First-principles data

TiSc (P-6m2), (1,1) superlattice
functional: GGA-PBEsol
DOS within ~0.4 eV of EF: 1.409 states/eV per atom
Voigt–Reuss–Hill shear modulus: 48.10 GPa
isotropic Young's modulus in the Voigt–Reuss–Hill (VRH) scheme: 120.7 GPa
highest phonon frequency at q = 0 for the cell used in the calculation: 202.2 cm-1
orientationally averaged unscreened plasma frequency: 3.459 eV
intraband plasma energy for polarisation parallel to the basal plane: 3.453 eV

GaIn₂Ir₃Fe₃Ti₃ (Imm2)
functional: GGA-PBEsol
DOS within ~0.4 eV of EF: 0.439 states/eV per atom
Voigt–Reuss–Hill shear modulus: 98.48 GPa
isotropic Young's modulus in the Voigt–Reuss–Hill (VRH) scheme: 256.9 GPa
highest phonon frequency at q = 0 for the cell used in the calculation: 284.6 cm-1
excess enthalpy over a mechanical mixture of F-43m TiFeIrGa and F-43m TiFeIrIn: 6.144 meV/atom
ν (Hill average): 0.304

InAl₂P₃ (P6₃22)
functional: r²SCAN
DOS within ~0.4 eV of EF: 0.279 states/eV per atom

InAlOs₂O₈ (P-1)
functional: rev-vdW-DF2
DOS within ~0.4 eV of EF: 0.525 states/eV per atom
spin polarization around the Fermi energy: -4.98 %
highest spin magnetic moment among all atomic sites: 0.709 μB